Ca₂NiRh₄Sb₃ (P4̄m2) by r2SCAN => minimum Ni–Rh interatomic distance 2.54 Å, minimum Rh–Sb interatomic distance 2.54 Å, minimum Ca–Rh interatomic distance 3.26 Å
HgH4Se (P-1) by r2SCAN+rVV10 => distance between nearest hydrogen atoms 0.74 Å, minimum Hg–Se interatomic distance 2.70 Å
HfTi₂Pd₂ (I4/mmm) by r2SCAN => minimum Ti–Pd interatomic distance 2.70 Å, minimum Hf–Pd interatomic distance 2.92 Å
Fr₂TlTaO₄ (Imm2) by r2SCAN+rVV10 => minimum Ta–O interatomic distance 1.84 Å, minimum Tl–O interatomic distance 2.40 Å, minimum Fr–O interatomic distance 2.96 Å
WP₄O₁₂ (C2/m) by r2SCAN+U => minimum P–O interatomic distance 1.44 Å, minimum W–O interatomic distance 1.98 Å
RbAcSiSe₄ (P2₁/m) by r2SCAN+rVV10 => minimum Si–Se interatomic distance 2.24 Å, minimum Ac–Se interatomic distance 3.11 Å, minimum Rb–Se interatomic distance 3.52 Å
Ba(VO)₂(PO₄)₂ (P2₁/c) by r2SCAN+U => minimum P–O interatomic distance 1.52 Å, minimum V–O interatomic distance 1.61 Å, minimum Ba–O interatomic distance 2.71 Å
TlScSe₂ (P6₃/mmc) by r2SCAN+rVV10 => minimum Sc–Se interatomic distance 2.72 Å, minimum Tl–Se interatomic distance 3.25 Å